First-principles data

## amorphous In-Ga-Zn-O (In:Ga:Zn = 1:1:2), Zn atom (with a share of the trapped electrons; neighbours O at 1.96, 1.96 and 2.19 Å; nearest metal Ga at 2.51 Å; 1.58 Å from the defect) at an O vacancy holding one H (charge -1; as H on metal; the missing O was bonded to 1 Ga and 2 Zn; nearest metals Zn at 1.6 Å, Ga at 1.7 Å, Zn at 2.1 Å, Zn at 3.2 Å and Ga at 3.3 Å)
r2SCAN meta-GGA results
remark: not checked against measurements; a learned potential made the glass; it may ionize in a larger cell; metals trap two of the electrons, and in HSE06 such forms are almost never as stable as charge +1; without the cell's charged background, about 0.2 eV higher per unit of positive charge; with the core hole its sign may differ
initial-state contribution to the Zn 1s binding energy shift from the average over Zn atoms in the defect-free film: 0.23 eV
initial-state Zn 1s core-level binding energy shift relative to the same atom in the defect-free structure: 0.68 eV

## amorphous In-Ga-Zn-O (In:Ga:Zn = 2:1:3), Zn atom (bonded to 4 O; to 5 O without the defect; 2.53 Å from the defect) at an O vacancy (charge +2; the missing O was bonded to 2 Ga and 2 Zn; nearest metals Ga at 1.9 Å, Zn at 2.4 Å, Ga at 2.4 Å, Zn at 2.5 Å and Zn at 3.6 Å)
r2SCAN meta-GGA results
remark: not checked against measurements; a learned potential made the glass; includes a lasting rearrangement of the glass; without the cell's charged background, about 0.2 eV higher per unit of positive charge; with the core hole its sign may differ
initial-state contribution to the Zn 1s binding energy shift from the average over Zn atoms in the defect-free film: -0.30 eV
initial-state Zn 1s core-level binding energy shift relative to the same atom in the defect-free structure: 0.28 eV

## amorphous GaZnO_x (Ga/Zn = 1/2), Zn atom (neighbours O at 1.90, 1.94 and 2.09 Å; H at 1.68 Å; nearest metal Zn at 3.04 Å; 1.68 Å from the defect) at an O vacancy holding one H (charge +1; as H on metal; the missing O was bonded to 1 Ga and 3 Zn; nearest metals Zn at 1.7 Å, Zn at 2.3 Å, Zn at 2.5 Å, Zn at 2.6 Å and Ga at 3.3 Å)
r2SCAN meta-GGA results
remark: not checked against measurements; a learned potential made the glass; includes a lasting rearrangement of the glass; without the cell's charged background, about 0.2 eV higher per unit of positive charge; with the core hole its sign may differ
initial-state contribution to the Zn 1s binding energy shift from the average over Zn atoms in the defect-free film: 0.30 eV
initial-state Zn 1s core-level binding energy shift relative to the same atom in the defect-free structure: 0.81 eV

## amorphous In-Ga-Zn-O (In:Ga:Zn = 3:1:2), Zn atom (bonded to 4 O; 3.74 Å from the defect) at interstitial H (charge -1; as a hydroxyl; nearest metals Ga at 2.3 Å, Zn at 2.5 Å, In at 2.6 Å, In at 2.8 Å and Zn at 2.8 Å)
r2SCAN meta-GGA results
remark: not checked against measurements; a learned potential made the glass; it may ionize in a larger cell; metals trap two of the electrons, and in HSE06 such forms are almost never as stable as charge +1; without the cell's charged background, about 0.2 eV higher per unit of positive charge; with the core hole its sign may differ
initial-state contribution to the Zn 1s binding energy shift from the average over Zn atoms in the defect-free film: 0.41 eV
initial-state Zn 1s core-level binding energy shift relative to the same atom in the defect-free structure: 0.00 eV

## amorphous GaZnO_x (Ga/Zn = 1/5), Zn atom (bonded to 4 O; 3.20 Å from the defect) at interstitial H (charge -1; as H on metal; nearest metals Zn at 1.7 Å, Zn at 1.8 Å, Zn at 2.9 Å, Zn at 3.0 Å and Ga at 3.1 Å)
r2SCAN meta-GGA results
remark: not checked against measurements; a learned potential made the glass; usually not the lowest form at this charge; without the cell's charged background, about 0.2 eV higher per unit of positive charge; with the core hole its sign may differ
initial-state contribution to the Zn 1s binding energy shift from the average over Zn atoms in the defect-free film: -0.05 eV
initial-state Zn 1s core-level binding energy shift relative to the same atom in the defect-free structure: 0.07 eV

## amorphous In-Ga-Zn-O (In:Ga:Zn = 2:3:1), Zn atom (bonded to 5 O; 3.49 Å from the defect) at interstitial H (charge -1; as a hydroxyl; nearest metals Ga at 2.6 Å, Ga at 2.6 Å, Ga at 2.8 Å, Ga at 3.4 Å and Zn at 3.4 Å)
r2SCAN meta-GGA results
remark: not checked against measurements; a learned potential made the glass; it may ionize in a larger cell; metals trap two of the electrons, and in HSE06 such forms are almost never as stable as charge +1; without the cell's charged background, about 0.2 eV higher per unit of positive charge; with the core hole its sign may differ
initial-state contribution to the Zn 1s binding energy shift from the average over Zn atoms in the defect-free film: -0.39 eV
initial-state Zn 1s core-level binding energy shift relative to the same atom in the defect-free structure: 0.14 eV

## amorphous In-Ga-Zn-O (In:Ga:Zn = 1:1:4), Zn atom (neighbours O at 1.87, 1.88 and 1.96 Å; nearest metal Zn at 2.86 Å; 2.35 Å from the defect) at an O vacancy (charge +2; the missing O was bonded to 1 Ga and 2 Zn; nearest metals Zn at 2.1 Å, Zn at 2.3 Å, Ga at 2.9 Å, Zn at 3.1 Å and Zn at 3.2 Å)
r2SCAN meta-GGA results
remark: not checked against measurements; a learned potential made the glass; without the cell's charged background, about 0.2 eV higher per unit of positive charge; with the core hole its sign may differ
initial-state contribution to the Zn 1s binding energy shift from the average over Zn atoms in the defect-free film: 0.80 eV
initial-state Zn 1s core-level binding energy shift relative to the same atom in the defect-free structure: 0.67 eV

## amorphous GaZnO_x (Ga/Zn = 1/1), Zn atom (bonded to 4 O; 3.44 Å from the defect) at an O vacancy holding two H (charge +2; as one H on metal and a hydroxyl; the missing O was bonded to 2 Ga and 1 Zn; nearest metals Ga at 1.5 Å, Zn at 2.4 Å, Ga at 2.5 Å, Zn at 3.1 Å and Zn at 3.3 Å)
r2SCAN meta-GGA results
remark: not checked against measurements; a learned potential made the glass; without the cell's charged background, about 0.2 eV higher per unit of positive charge; with the core hole its sign may differ
initial-state contribution to the Zn 1s binding energy shift from the average over Zn atoms in the defect-free film: 0.10 eV
initial-state Zn 1s core-level binding energy shift relative to the same atom in the defect-free structure: 0.11 eV

## amorphous InZnO_x (In/Zn = 1/2), Zn atom (bonded to 4 O; 2.41 Å from the defect) at an O vacancy holding two H (charge +2; as one H on metal and a hydroxyl; the missing O was bonded to 2 In and 2 Zn; nearest metals In at 2.1 Å, Zn at 2.1 Å, Zn at 2.4 Å, In at 2.8 Å and Zn at 3.0 Å)
r2SCAN meta-GGA results
remark: not checked against measurements; a learned potential made the glass; without the cell's charged background, about 0.2 eV higher per unit of positive charge; with the core hole its sign may differ
initial-state contribution to the Zn 1s binding energy shift from the average over Zn atoms in the defect-free film: -0.19 eV
initial-state Zn 1s core-level binding energy shift relative to the same atom in the defect-free structure: 0.26 eV

## InGaZnO₄ in the amorphous phase, Zn atom (bonded to 4 O; 2.82 Å from the defect) at an O vacancy holding two H (charge 0; as one H on metal and a hydroxyl; the missing O was bonded to 3 In; nearest metals In at 2.0 Å, In at 2.2 Å, In at 2.3 Å, Zn at 3.0 Å and In at 3.2 Å)
r2SCAN meta-GGA results
remark: not checked against measurements; a learned potential made the glass; includes a lasting rearrangement of the glass; with the core hole its sign may differ
initial-state contribution to the Zn 1s binding energy shift from the average over Zn atoms in the defect-free film: 0.14 eV
initial-state Zn 1s core-level binding energy shift relative to the same atom in the defect-free structure: 0.05 eV

## amorphous In-Zn oxide (In:Zn = 1:5), Zn atom (bonded to 4 O; 3.25 Å from the defect) at interstitial H (charge -1; as H on metal; nearest metals Zn at 1.6 Å, Zn at 1.7 Å, Zn at 2.9 Å, Zn at 3.2 Å and Zn at 3.2 Å)
r2SCAN meta-GGA results
remark: not checked against measurements; a learned potential made the glass; usually not the lowest form at this charge; includes a lasting rearrangement of the glass; without the cell's charged background, about 0.2 eV higher per unit of positive charge; with the core hole its sign may differ
initial-state contribution to the Zn 1s binding energy shift from the average over Zn atoms in the defect-free film: -0.32 eV
initial-state Zn 1s core-level binding energy shift relative to the same atom in the defect-free structure: -0.20 eV

## amorphous In-Ga-Zn-O (In:Ga:Zn = 1:4:1), Zn atom (bonded to 3 O and 1 H; to 5 O without the defect; 1.67 Å from the defect) at an O vacancy holding one H (charge -1; as H on metal; the missing O was bonded to 1 In, 2 Ga and 1 Zn; nearest metals Ga at 1.7 Å, Zn at 2.1 Å, In at 2.3 Å, Ga at 2.6 Å and Ga at 3.4 Å)
r2SCAN meta-GGA results
remark: not checked against measurements; a learned potential made the glass; metals trap two of the electrons, and in HSE06 such forms are almost never as stable as charge +1; includes a lasting rearrangement of the glass; without the cell's charged background, about 0.2 eV higher per unit of positive charge; with the core hole its sign may differ
initial-state contribution to the Zn 1s binding energy shift from the average over Zn atoms in the defect-free film: 0.45 eV
initial-state Zn 1s core-level binding energy shift relative to the same atom in the defect-free structure: 0.78 eV

## amorphous In-Ga-Zn-O (In:Ga:Zn = 5:1:6), Zn atom (bonded to 4 O; 3.57 Å from the defect) at an O vacancy holding two H (charge 0; as one H on metal and a hydroxyl; the missing O was bonded to 2 In and 1 Ga; nearest metals Ga at 1.9 Å, In at 2.3 Å, In at 2.5 Å, Zn at 3.2 Å and Zn at 3.8 Å)
r2SCAN meta-GGA results
remark: not checked against measurements; a learned potential made the glass; it may ionize in a larger cell; with the core hole its sign may differ
initial-state contribution to the Zn 1s binding energy shift from the average over Zn atoms in the defect-free film: 0.14 eV
initial-state Zn 1s core-level binding energy shift relative to the same atom in the defect-free structure: 0.05 eV

## amorphous GaZnO_x (Ga/Zn = 2/1), Zn atom (bonded to 4 O; 3.36 Å from the defect) at an O vacancy (charge 0; the missing O was bonded to 3 Ga; nearest metals Ga at 1.5 Å, Ga at 1.9 Å, Ga at 2.2 Å, Ga at 3.1 Å and Zn at 3.4 Å)
r2SCAN meta-GGA results
remark: not checked against measurements; a learned potential made the glass; includes a lasting rearrangement of the glass; with the core hole its sign may differ
initial-state contribution to the Zn 1s binding energy shift from the average over Zn atoms in the defect-free film: 0.03 eV
initial-state Zn 1s core-level binding energy shift relative to the same atom in the defect-free structure: 0.15 eV

## amorphous InZnO_x (In/Zn = 2/1), Zn atom (bonded to 6 O; to 5 O without the defect; 2.62 Å from the defect) at interstitial H (charge -1; as a hydroxyl; nearest metals Zn at 2.4 Å, Zn at 2.5 Å, Zn at 2.5 Å, Zn at 2.6 Å and In at 3.0 Å)
r2SCAN meta-GGA results
remark: not checked against measurements; a learned potential made the glass; it may ionize in a larger cell; metals trap two of the electrons, and in HSE06 such forms are almost never as stable as charge +1; without the cell's charged background, about 0.2 eV higher per unit of positive charge; with the core hole its sign may differ
initial-state contribution to the Zn 1s binding energy shift from the average over Zn atoms in the defect-free film: -0.47 eV
initial-state Zn 1s core-level binding energy shift relative to the same atom in the defect-free structure: -0.34 eV

## amorphous In-Ga-Zn-O (In:Ga:Zn = 1:3:6), Zn atom (bonded to 4 O; to 5 O without the defect; 2.27 Å from the defect) at an O vacancy (charge +2; the missing O was bonded to 1 In, 1 Ga and 2 Zn; nearest metals Ga at 2.2 Å, Zn at 2.2 Å, Zn at 2.3 Å, In at 2.5 Å and Zn at 2.9 Å)
r2SCAN meta-GGA results
remark: not checked against measurements; a learned potential made the glass; without the cell's charged background, about 0.2 eV higher per unit of positive charge; with the core hole its sign may differ
initial-state contribution to the Zn 1s binding energy shift from the average over Zn atoms in the defect-free film: 0.00 eV
initial-state Zn 1s core-level binding energy shift relative to the same atom in the defect-free structure: 0.49 eV

## amorphous In-Ga-Zn-O (In:Ga:Zn = 10:1:1), Zn atom (bonded to 4 O and 1 H; to 4 O without the defect; 1.87 Å from the defect) at an O vacancy holding one H (charge +1; as H on metal; the missing O was bonded to 2 Ga and 1 Zn; nearest metals Ga at 1.8 Å, Zn at 1.9 Å, Ga at 2.8 Å, Ga at 3.2 Å and In at 3.5 Å)
r2SCAN meta-GGA results
remark: not checked against measurements; a learned potential made the glass; without the cell's charged background, about 0.2 eV higher per unit of positive charge; with the core hole its sign may differ
initial-state contribution to the Zn 1s binding energy shift from the average over Zn atoms in the defect-free film: 0.35 eV
initial-state Zn 1s core-level binding energy shift relative to the same atom in the defect-free structure: 0.29 eV

## amorphous InZnO_x (In/Zn = 1/3), Zn atom (bonded to 4 O; 3.83 Å from the defect) at an O vacancy (charge +2; the missing O was bonded to 2 In and 2 Zn; nearest metals In at 2.4 Å, In at 2.5 Å, Zn at 2.5 Å, Zn at 2.9 Å and Zn at 2.9 Å)
r2SCAN meta-GGA results
remark: not checked against measurements; a learned potential made the glass; without the cell's charged background, about 0.2 eV higher per unit of positive charge; with the core hole its sign may differ
initial-state contribution to the Zn 1s binding energy shift from the average over Zn atoms in the defect-free film: -0.07 eV
initial-state Zn 1s core-level binding energy shift relative to the same atom in the defect-free structure: 0.10 eV

## amorphous In-Ga-Zn-O (In:Ga:Zn = 2:1:2), Zn atom (bonded to 4 O; 2.80 Å from the defect) at interstitial H (charge -1; as H on metal; nearest metals In at 1.8 Å, In at 2.2 Å, Ga at 2.7 Å, Zn at 2.8 Å and Ga at 2.9 Å)
r2SCAN meta-GGA results
remark: not checked against measurements; a learned potential made the glass; usually not the lowest form at this charge; without the cell's charged background, about 0.2 eV higher per unit of positive charge; with the core hole its sign may differ
initial-state contribution to the Zn 1s binding energy shift from the average over Zn atoms in the defect-free film: -0.20 eV
initial-state Zn 1s core-level binding energy shift relative to the same atom in the defect-free structure: -0.09 eV

## amorphous In-Ga-Zn oxide (In:Ga:Zn = 3:2:1), Zn atom (bonded to 4 O; 3.70 Å from the defect) at an O vacancy holding two H (charge 0; as two H on metals; the missing O was bonded to 1 In, 1 Ga and 1 Zn; nearest metals Ga at 1.8 Å, Zn at 1.9 Å, In at 2.2 Å, Ga at 3.2 Å and Ga at 3.5 Å)
r2SCAN meta-GGA results
remark: not checked against measurements; a learned potential made the glass; with the core hole its sign may differ
initial-state contribution to the Zn 1s binding energy shift from the average over Zn atoms in the defect-free film: 0.29 eV
initial-state Zn 1s core-level binding energy shift relative to the same atom in the defect-free structure: 0.07 eV

## amorphous GaZnO_x (Ga/Zn = 5/1), Zn atom (bonded to 5 O; to 4 O without the defect; 3.38 Å from the defect) at an O vacancy (charge +2; the missing O was bonded to 2 Ga and 1 Zn; nearest metals Zn at 2.2 Å, Ga at 2.4 Å, Ga at 2.9 Å, Zn at 3.3 Å and Ga at 3.3 Å)
r2SCAN meta-GGA results
remark: not checked against measurements; a learned potential made the glass; includes a lasting rearrangement of the glass; without the cell's charged background, about 0.2 eV higher per unit of positive charge; with the core hole its sign may differ
initial-state contribution to the Zn 1s binding energy shift from the average over Zn atoms in the defect-free film: -0.31 eV
initial-state Zn 1s core-level binding energy shift relative to the same atom in the defect-free structure: 0.16 eV